DFT results

Zr6VSb2 (P31m), Si substituting for Sb, 1 in 6 by MS-PBEl => electronic density of states near the Fermi level (within about 0.4 eV) 0.868 states/eV per atom
Ni<sub>5</sub>Ir<sub>4</sub> (I4/mmm, no. 139), neutral Ni-site vacancy (next to 8 Ir and 4 Ni), simulation box of 27 atoms by r²SCAN => electronic density of states near the Fermi level (within about 0.4 eV) 1.351 states/eV per atom
α-MoB2 (P6/mmm), Sb substituting for Mo, 1 in 18 by mTASK => electronic density of states near the Fermi level (within about 0.4 eV) 0.419 states/eV per atom
Ru<sub>2</sub>Ca<sub>2</sub>O<sub>7</sub> (I4<sub>1</sub>/amd, no. 141), substitutional Ta impurity at the Ru site, 1 of 8 replaced by GGA-PBEsol => electronic density of states near the Fermi level (within about 0.4 eV) 0.594 states/eV per atom
Rh3CuAl4 (Pmmm), neutral Al vacancy (next to 8 Rh), 32-atom cell by GGA-PBEsol => electronic density of states near the Fermi level (within about 0.4 eV) 0.384 states/eV per atom
TiNb2Si6 (C222), As substituting for Si (next to 4 Nb, 9 Si and 1 Ti), 1 in 24 by r²SCAN => electronic density of states near the Fermi level (within about 0.4 eV) 0.287 states/eV per atom
Sc<sub>4</sub>AsSe<sub>3</sub> (Cmmm, no. 65) by GGA-PBEsol => electronic density of states near the Fermi level (within about 0.4 eV) 0.506 states/eV per atom
Ga<sub>5</sub>Co (I4/mcm, no. 140), substitutional Cd impurity at the Ga site (2-fold site), 1 of 20 replaced by r²SCAN => electronic density of states near the Fermi level (within about 0.4 eV) 0.405 states/eV per atom